## hexagonal HfS₂ (space group P6₃/mmc), start: HSE06
G0W0@HSE06 results
lowest direct HSE06+G0W0 bandgap: 2.21 eV
Eg^dir − Eg (HSE06+G0W0): 0.88 eV

## trirutile MgBi₂O₆, start: HSE06
G0W0@HSE06 results
lowest direct HSE06+G0W0 bandgap: 1.59 eV
Eg^dir − Eg (HSE06+G0W0): 0.00 eV
lab value: optical gap = 1.8 eV (diffuse reflectance)

## Pb2SnO6 (space group Pnnm), start: HSE06
G0W0@HSE06 results
lowest direct HSE06+G0W0 bandgap: 1.46 eV
Eg^dir − Eg (HSE06+G0W0): 0.00 eV